DFT results

- tetragonal Bi3In4Pb in I4/mcm: r2SCAN+rVV10 density 9.23 g/cm³, energy above competing phases 53 meV/atom, cohesive energy 2.64 eV/atom, states at Fermi level 0.41 per eV per atom
- trigonal Bi2SSc3 in P-3m1: r2SCAN density 6.84 g/cm³, energy above competing phases 90 meV/atom, cohesive energy 4.45 eV/atom, states at Fermi level 0.37 per eV per atom
- hexagonal BaGe2Ir3 in P6/mmm: r2SCAN density 12.93 g/cm³, energy above competing phases 89 meV/atom, cohesive energy 5.67 eV/atom, states at Fermi level 0.30 per eV per atom
- Mo15N16 in Cm: r2SCAN density 8.71 g/cm³, cohesive energy 5.70 eV/atom, states at Fermi level 0.31 per eV per atom
- rhombohedral Ag3Se8Sn3 in R-3m: r2SCAN+rVV10 density 6.13 g/cm³, energy above competing phases 32 meV/atom, cohesive energy 3.26 eV/atom, states at Fermi level 0.46 per eV per atom
- triclinic Co4FeNi7 in P-1: r2SCAN density 9.09 g/cm³, energy above competing phases 31 meV/atom, cohesive energy 4.71 eV/atom, states at Fermi level 0.79 per eV per atom
- orthorhombic Hf2ScSn in Cmcm: r2SCAN+rVV10 density 10.02 g/cm³, energy above competing phases 126 meV/atom, cohesive energy 5.59 eV/atom, states at Fermi level 0.66 per eV per atom
- rhombohedral bismuth arsenide (BiAs) in R3m: r2SCAN+rVV10 density 8.46 g/cm³, energy above competing phases -46 meV/atom, cohesive energy 2.85 eV/atom, states at Fermi level 0.02 per eV per atom
- orthorhombic RhTaTe4 in Pmn21: r2SCAN+D4 density 8.19 g/cm³, energy above competing phases -19 meV/atom, states at Fermi level 0.13 per eV per atom
- PdAg2 in C2/m: r2SCAN density 10.89 g/cm³, energy above competing phases 7 meV/atom, cohesive energy 3.35 eV/atom, states at Fermi level 0.29 per eV per atom
- monoclinic Ni7Sc3Si4 in C2/m: r2SCAN density 5.93 g/cm³, energy above competing phases 48 meV/atom, cohesive energy 5.27 eV/atom, states at Fermi level 0.57 per eV per atom
- tetragonal BaO6SnSrZr in P4/nmm: r2SCAN+rVV10 density 6.27 g/cm³, energy above competing phases 38 meV/atom, cohesive energy 6.17 eV/atom
- tetragonal AlBa7Cu16O16 in I-42m: PBEsol density 6.18 g/cm³, energy above competing phases 109 meV/atom, states at Fermi level 0.22 per eV per atom
- tetragonal Hg4S2SeTe in I-42m: HSEsol density 7.97 g/cm³, energy above competing phases 22 meV/atom
- Hg2TeBr3 in P21/c: r2SCAN+D4 density 6.76 g/cm³, energy above competing phases 0 meV/atom
- orthorhombic B4Co2Ta in Immm: r2SCAN density 9.72 g/cm³, energy above competing phases 13 meV/atom, cohesive energy 6.47 eV/atom, states at Fermi level 0.24 per eV per atom
- G-phase Al16Co7Ti6: r2SCAN density 4.71 g/cm³, energy above competing phases 23 meV/atom, cohesive energy 4.58 eV/atom, states at Fermi level 0.62 per eV per atom
- monoclinic B2LaNi2 in C2/c: r2SCAN density 7.03 g/cm³, energy above competing phases 21 meV/atom, cohesive energy 5.60 eV/atom, states at Fermi level 0.47 per eV per atom
- tetragonal Cu2MgSiTe4 in I-42m: r2SCAN+rVV10 density 5.22 g/cm³, energy above competing phases 25 meV/atom, cohesive energy 3.41 eV/atom
- tetragonal AsNi5Se2 in I4/mmm: r2SCAN+rVV10 density 7.59 g/cm³, energy above competing phases 23 meV/atom, cohesive energy 4.39 eV/atom, states at Fermi level 0.71 per eV per atom
- monoclinic AuSbTe in C2/c: r2SCAN+rVV10 density 9.09 g/cm³, energy above competing phases -37 meV/atom, cohesive energy 3.16 eV/atom
- triclinic Ca3Co16MnO32 in P1: r2SCAN+U density 4.62 g/cm³, energy above competing phases 91 meV/atom
- NbOsGe in F-43m: r2SCAN density 10.92 g/cm³, energy above competing phases 119 meV/atom, cohesive energy 6.30 eV/atom, states at Fermi level 1.05 per eV per atom
- monoclinic Co2CuLi2O6 in C2/m: r2SCAN+U density 4.89 g/cm³, energy above competing phases 78 meV/atom